Computed values

When Sc3SbTe2 (Immm) is calculated with r2SCAN+rVV10 (remark: without LO-TO splitting), the highest phonon wavenumber at q = 0 (without LO–TO splitting) is 225 cm^-1.

We ran DFT (r2SCAN) on La2IrO5 (No. 87) (remark: has imaginary modes; without LO-TO splitting) and found that its highest phonon wavenumber at q = 0 (without LO–TO splitting) is 742 cm^-1.

We ran DFT (r2SCAN) on Ba2NdSbO6 (R-3) (remark: without LO-TO splitting) and found that its highest phonon wavenumber at q = 0 (without LO–TO splitting) is 741 cm^-1.

When Ru2Al3 (No. 139) is calculated with DFT (r2SCAN) (remark: without LO-TO splitting), the highest phonon wavenumber at q = 0 (without LO–TO splitting) is 413 cm^-1.

When RhSeF (No. 12) is calculated with r2SCAN+rVV10 (remark: without LO-TO splitting), the highest phonon wavenumber at q = 0 (without LO–TO splitting) is 330 cm^-1.

When Ga2P3O9F3 (No. 176) is calculated with DFT (r2SCAN) (remark: without LO-TO splitting), the highest phonon wavenumber at q = 0 (without LO–TO splitting) is 1259 cm^-1.

When holmium hydride oxide (No. 216) is calculated with DFT (r2SCAN) (remark: without LO-TO splitting), the highest phonon wavenumber at q = 0 (without LO–TO splitting) is 1120 cm^-1.

We ran r2SCAN+U on Rb2NaVF6 (R-3m) (remark: without LO-TO splitting) and found that its highest phonon wavenumber at q = 0 (without LO–TO splitting) is 531 cm^-1.